Ca2ZnNAs (P21/m, monoclinic)
functional: DFT (r2SCAN)
avg. distance from Ca to its 2 NNs: 2.472 Å

Ba3CaCo2Na2N2 (Fmmm, orthorhombic)
functional: DFT (r2SCAN)
avg. distance from Ca to its 2 NNs: 2.783 Å